Simulation summary

Crystal	Case	Theory	Remark	Result
3-atom Co cluster on Cl-covered Si(100)-(2×1), each dimer atom bearing one Cl	lowest form found, including any reaction with the surface	r2SCAN+rVV10	an atom lies within the surface; the lowest form lies wholly beneath the top layer; it reacts with the surface, and a lower structure may well be missing	minimum Co–Co distance within the cluster 2.51 Å; shortest interatomic distance to Si in the surface 2.16 Å; Hirshfeld net spin population N↑ − N↓ of the cluster 0.9 Bohr magnetons; E_adh, frozen free-cluster reference (positive = bound) 8.66 eV
a 5-atom Co cluster on TiN(111), with a full layer of O in the places of the next N, and H on one O in three	lowest heaped or upright form	r2SCAN+rVV10	an idealized termination	minimum Co–Co distance within the cluster 2.19 Å; shortest interatomic distance to O in the surface 1.87 Å; overall charge state of the cluster from Bader charge analysis 0.84 e; Hirshfeld net spin population N↑ − N↓ of the cluster 10.0 Bohr magnetons; E_adh, frozen free-cluster reference (positive = bound) 4.04 eV